crystal, space group, functional, result
Sr2MnWO6, C2/m, r2SCAN+U, average QTAIM charge of Sr 1.64 e; average QTAIM charge of Mn 1.57 e; average QTAIM charge of W 3.17 e; average QTAIM charge of O -1.34 e
tetragonal Cu2F2O4Sr3, #139, r2SCAN+U, average QTAIM charge of Sr 1.62 e; average QTAIM charge of Cu 1.06 e; average QTAIM charge of O -1.31 e; average QTAIM charge of F -0.88 e
orthorhombic Cu2InSe4V, #40, DFT (r2SCAN), average QTAIM charge of Cu 0.38 e; average QTAIM charge of In 0.71 e; average QTAIM charge of V 1.38 e; average QTAIM charge of Se -0.71 e
orthorhombic Ca3Pt3Zn, #63, DFT (r2SCAN), average QTAIM charge of Ca 1.38 e; average QTAIM charge of Pt -1.44 e; average QTAIM charge of Zn 0.17 e
rhombohedral O6RuSr3, #148, DFT (r2SCAN), average QTAIM charge of Sr 1.61 e; average QTAIM charge of Ru 2.26 e; average QTAIM charge of O -1.18 e
orthorhombic AsGeNi, #31, DFT (r2SCAN), average QTAIM charge of Ni -0.07 e; average QTAIM charge of Ge 0.25 e; average QTAIM charge of As -0.18 e
trigonal HfK2O8P2, #147, DFT (r2SCAN), average QTAIM charge of K 0.89 e; average QTAIM charge of Hf 2.85 e; average QTAIM charge of P 3.88 e; average QTAIM charge of O -1.55 e
Ac2O2(CN2), P-3m1, DFT (r2SCAN), average QTAIM charge of Ac 2.26 e; average QTAIM charge of C 1.69 e; average QTAIM charge of O -1.45 e; average QTAIM charge of N -1.65 e
trigonal As2Pd3S8, #164, r2SCAN+rVV10, average QTAIM charge of Pd 0.40 e; average QTAIM charge of As 1.15 e; average QTAIM charge of S -0.44 e
monoclinic As2FeRuV2, #6, DFT (r2SCAN), average QTAIM charge of V 1.14 e; average QTAIM charge of Fe -0.39 e; average QTAIM charge of Ru -0.73 e; average QTAIM charge of As -0.59 e
rhombohedral Cr3InS8Zn2, #166, DFT (r2SCAN), average QTAIM charge of Zn 0.99 e; average QTAIM charge of In 1.46 e; average QTAIM charge of Cr 1.44 e; average QTAIM charge of S -0.97 e
Hf3Ir2AuAl3, P-62m, DFT (r2SCAN), average QTAIM charge of Hf 1.71 e; average QTAIM charge of Ir -3.27 e; average QTAIM charge of Au -3.16 e; average QTAIM charge of Al 1.52 e